{"compound": "SrAuSi₃", "space_group": "I4mm, No. 107", "method": "rSCAN", "average DOS within approximately ±0.2 eV of the Fermi level [states/eV per atom]": 0.230}
{"compound": "LaAg", "space_group": "Pm3̄m, No. 221", "system": "lattice parameters set to LaIn values", "method": "WC", "average DOS within approximately ±0.2 eV of the Fermi level [states/eV per atom]": 1.141, "⟨vF⟩ [10⁵ m/s]": 4.180}
{"compound": "Ni₃SnN", "space_group": "Pm3̄m, No. 221", "system": "+3% (111) biaxial strain", "method": "vdW-DF3-opt2", "average DOS within approximately ±0.2 eV of the Fermi level [states/eV per atom]": 0.768, "strain energy per atom [meV per atom]": 10.29, "avg. in-plane stress (+ = tension) [GPa]": 4.746}
{"compound": "ZrTaW₈", "space_group": "P1̄, No. 2", "method": "HSE06", "average DOS within approximately ±0.2 eV of the Fermi level [states/eV per atom]": 0.366}
{"compound": "ordered TiGe₀.₅Si₁.₅", "space_group": "Cm, No. 8", "method": "PBEsol", "average DOS within approximately ±0.2 eV of the Fermi level [states/eV per atom]": 0.486, "unscreened plasma energy averaged over polarisation directions [eV]": 5.838, "orientationally averaged ρλ figure of merit [10⁻¹⁶ Ω m²]": 9.812}
{"compound": "Mg₂Hg₂S₃Te", "space_group": "Cmmm, No. 65", "method": "PBEsol+D3(BJ)", "average DOS within approximately ±0.2 eV of the Fermi level [states/eV per atom]": 0.230}
{"compound": "Zr₂HfN₃", "space_group": "Immm, No. 71", "method": "r2SCAN", "average DOS within approximately ±0.2 eV of the Fermi level [states/eV per atom]": 0.315, "unscreened plasma energy averaged over polarisation directions [eV]": 8.145, "orientationally averaged ρλ figure of merit [10⁻¹⁶ Ω m²]": 7.418}
{"compound": "Sb₂AlP₂As", "space_group": "P3̄m1, No. 164", "method": "WC", "average DOS within approximately ±0.2 eV of the Fermi level [states/eV per atom]": 0.379}
{"compound": "AgAuCuSbTe₄", "space_group": "P222, No. 16", "system": "lattice parameters set to AgAuCuVTe₄ values", "method": "HISS", "average DOS within approximately ±0.2 eV of the Fermi level [states/eV per atom]": 0.476}
{"compound": "HfRh₂Co", "space_group": "P4/mmm, No. 123", "method": "HSE12", "average DOS within approximately ±0.2 eV of the Fermi level [states/eV per atom]": 0.353, "DOS spin polarization near EF [%]": -61.34, "highest spin moment of any atom [μ_B]": 2.288}
{"compound": "WAlO₄", "space_group": "Cmmm, No. 65", "method": "vdW-DF2", "average DOS within approximately ±0.2 eV of the Fermi level [states/eV per atom]": 0.229}
{"compound": "PbSn₂ZnTe₄", "space_group": "C2/m, No. 12", "method": "PBEsol", "average DOS within approximately ±0.2 eV of the Fermi level [states/eV per atom]": 0.190}
{"compound": "SrAg₅Ga", "space_group": "I4̄m2, No. 119", "method": "r2SCAN", "average DOS within approximately ±0.2 eV of the Fermi level [states/eV per atom]": 0.347}
{"compound": "Hf₂Cr₃Pt", "space_group": "R3̄m, No. 166", "method": "PBEsol", "average DOS within approximately ±0.2 eV of the Fermi level [states/eV per atom]": 1.175, "arithmetic mean of the Voigt and Reuss shear moduli [GPa]": 79.00, "E_VRH [GPa]": 211.3, "C11 [GPa]": 312.9, "C12 [GPa]": 181.5, "C13 [GPa]": 156.8}
{"compound": "Ru2CoCu", "space_group": "R-3m", "method": "TM", "average DOS within approximately ±0.2 eV of the Fermi level [states/eV per atom]": 1.184, "⟨vF⟩ [10⁵ m/s]": 3.533, "DOS spin polarization near EF [%]": -2.89, "highest spin moment of any atom [μ_B]": 1.379}
{"compound": "W3Mo", "space_group": "P4/nmm", "system": "on the lattice of Ta3Mo", "method": "HSE06", "remark": "doubtful", "average DOS within approximately ±0.2 eV of the Fermi level [states/eV per atom]": 0.379}
{"compound": "Fe₃Co₄Ge", "space_group": "P4/mmm, No. 123", "system": "under an applied pressure of 2 GPa", "method": "r2SCAN+rVV10", "average DOS within approximately ±0.2 eV of the Fermi level [states/eV per atom]": 0.281, "DOS spin polarization near EF [%]": 8.92, "highest spin moment of any atom [μ_B]": 3.144}
{"compound": "MgHfAs2", "space_group": "R-3m", "method": "HSE06", "average DOS within approximately ±0.2 eV of the Fermi level [states/eV per atom]": 0.115}
{"compound": "CaLa₂Mg", "space_group": "P4/mmm, No. 123", "system": "lattice parameters set to CaLa₂Zn values", "method": "HSE06", "average DOS within approximately ±0.2 eV of the Fermi level [states/eV per atom]": 0.627, "⟨vF⟩ [10⁵ m/s]": 3.657}
{"compound": "B2 VRu", "system": "+4.5% strain along [111], no Poisson relaxation", "method": "HSE06", "average DOS within approximately ±0.2 eV of the Fermi level [states/eV per atom]": 1.217, "⟨vF⟩ [10⁵ m/s]": 3.901, "strain energy per atom [meV per atom]": 25.55, "uniaxial stress σ (positive in tension) [GPa]": 13.93}
{"compound": "Zr₂GaC", "space_group": "R3m, No. 160", "method": "HISS", "average DOS within approximately ±0.2 eV of the Fermi level [states/eV per atom]": 0.218, "⟨vF⟩ [10⁵ m/s]": 6.781}
{"compound": "YNiHgGe₂", "space_group": "I4̄m2, No. 119", "method": "LDA", "average DOS within approximately ±0.2 eV of the Fermi level [states/eV per atom]": 0.248}
{"compound": "Ba2N2H", "space_group": "C2/c", "system": "+2% biaxial strain in the (001) plane", "method": "r2SCAN", "average DOS within approximately ±0.2 eV of the Fermi level [states/eV per atom]": 0.372, "strain energy per atom [meV per atom]": 2.111, "avg. in-plane stress (+ = tension) [GPa]": 0.824}
{"compound": "SiSe₂F₅", "space_group": "C2/m, No. 12", "method": "GAM", "average DOS within approximately ±0.2 eV of the Fermi level [states/eV per atom]": 0.122}